Simulation summary

Calculations on Y/Cl co-substituted anatase TiO2 with 1 Y on the Ti sublattice and 1 Cl on the O sublattice per 16 f.u. (lowest arrangement found, stress-free, space group Pm) with r2SCAN+rVV10 (remark: not checked against measurements) yield a smallest unit-cell parameter of 3.803 Å, an intermediate lattice parameter of 3.835 Å, a length of the longest cell axis of 9.727 Å, a V per formula unit of 35.46 Å^3 and a maximum ionic displacement relative to the ideal sites of 0.98 Å.

With r2SCAN+rVV10, we obtain for anatase TiO2 co-doped with 2 Y and 1 W on Ti sites per 16 formula units (lowest arrangement found, stress-free, space group P1) (remark: not checked against measurements) a smallest unit-cell parameter of 3.774 Å, an intermediate lattice parameter of 3.845 Å, a length of the longest cell axis of 10.028 Å, a V per formula unit of 36.37 Å^3 and a maximum ionic displacement relative to the ideal sites of 0.68 Å.